Computed values

With PBEsol on HSE06 geometries, we obtain for the Cl–Mg complex (Cl$_{\mathrm{O}}$–Mg$_{\mathrm{Ga}}$) in β-Ga$_{2}$O$_{3}$ (charge +1, spin 1/2, on the O site with 3 Ga at a mean 1.91 Å and the Ga site with 6 O at a mean 2.00 Å, about C1 symmetry, nucleus: Mg with 5 O at 1.95 to 2.17 Å and 1 Cl at 2.40 Å, part of the defect, 2.17 Å from the atom with the most spin) (remark: the isotropic part lacks core polarization) an isotropic HFCC of magnesium-25 of 1.63 MHz and an anisotropic ²⁵Mg hyperfine coupling constant b (A∥ = a + 2b) of -0.14 MHz.
With transition-state theory on RPBE//r2SCAN+rVV10, we obtain for the reaction CH3* + H* → CH2* + H2(g) (elimination from an adsorbed fragment; the group's H leaves with the other site's H) at the two atoms of one dimer (Si-CH3 and Si-H) on 3C-SiC(001)-2×1 with H on all other surface sites (slab model with a 1.52 nm² lateral cell) (remark: not checked against measurements; a spin crossing wasn't calculated) a lg(k/s⁻¹) at 1100 °C of 2.8, a lg(k/s⁻¹) at 1350 °C of 4.7 and a lg(k/s⁻¹) at 1600 °C of 6.0.
Calculations on an S vacancy (charge -1; spin moment 1 μB; 1.5 Å into the monolayer WS2 from the interface; nearest its centre are W at 2.4 Å, W at 2.4 Å and W at 2.4 Å) in a stack of 1L WS$_{2}$ covered by amorphous HfO$_{2}$ with PBEsol on HSE06+D3(BJ) geometries (remark: atoms' shifts narrowly missed their lab check; one small model of the interface) yield an initial-state ΔBE(W 4f) due to the defect (avg. of 2 atoms, lower ΔBE of 2 site types 2.4 Å from defect center) of -0.71 eV, an initial-state W 4f core-level shift (CLS) in binding energy due to the defect for a single atom at 2.4 Å from its centre (higher in value of 2 inequivalent sites there) of -0.49 eV, an average initial-state S 2p BE shift due to the defect for 2 atoms 3.0 Å from its center of -0.39 eV, an average initial-state S 2p BE shift due to the defect for 4 atoms 3.1 Å from its center of -0.35 eV, a S 2p ΔBE due to the defect (initial state, single atom, r = 3.2 Å from the defect centre) of -0.60 eV and an O 1s ΔBE due to the defect (initial state, single atom, r = 3.4 Å from the defect centre) of -0.06 eV.
Calculations on F$_{\mathrm{i}}$ migration in Ta$_{4}$N$_{3}$ (space group I4/mmm) (F replacing and ejecting N, fastest direction, almost isotropic, under 1 bar of F$_{2}$, assuming dilute solution and no compound) with PBEsol + harmonic transition-state theory on rescaled r2SCAN geometries and vibrations (remark: not checked against measurements) yield a base-10 logarithm of the permeability in atoms per meter per second at 100 °C of -21.0, a base-10 logarithm of the permeability in atoms per meter per second at 400 °C of -3.5 and a base-10 logarithm of the permeability in atoms per meter per second at 800 °C of 4.6.
With r²SCAN, we obtain for HfC (space group Fm-3m) (in shear on (001) along [110], other stresses relaxed) a deformation energy (21% strain in shear) of 296.5 meV atom⁻¹, a deformation energy (24.5% strain in shear) of 386.7 meV atom⁻¹, a deformation energy (28% strain in shear) of 478.2 meV atom⁻¹ and a deformation energy (31.5% strain in shear) of 566.2 meV atom⁻¹.
With HSE06, we obtain for the Al–Ni complex (Al$_{\mathrm{Si}}$–Ni$_{\mathrm{i}}$) in diamond cubic Si (space group Fd$\bar{3}$m) (μ$_{tot}$(q = 0) = 1 μB, μ$_{tot}$(q = -1) = 0 μB) (remark: such values missed their lab check) a luminescence band width at 0 K for capture of an electron by the defect with charge 0 of 0.08 eV and an emission FWHM at 0 K for hole capture in charge state -1 of 0.09 eV.
Calculations on the N–Sr complex (N$_{\mathrm{O}}$–Sr$_{\mathrm{Hf}}$) in ferroelectric orthorhombic HfO$_{2}$ (charge state 0, total spin 1/2, O site with CN = 3 (avg. O–Hf 2.10 Å), point group ≈ C1) with HSE06 (remark: the electron may be partly the host's own) yield a net unpaired spin on all hafnium atoms combined of 0.00 electrons, a net unpaired spin on all nitrogen atoms combined of 0.75 electrons, a net unpaired spin on all oxygen atoms combined of 0.24 electrons and a net unpaired spin on all strontium atoms combined of 0.00 electrons.
Calculations on Ti on Zn's site in ZnInGaO4 (space group R3m) (ordered model, charge +2, no free-carrier scattering, 1e20 defects/cm³) with r2SCAN + T-matrix and Boltzmann transport (remark: this method missed its lab check on dopants that give free carriers; the real, disordered material conducts heat much less well) yield an average inverse relaxation time for phonon-defect scattering at 1.5 THz (mass term only) of 0.039 ns⁻¹.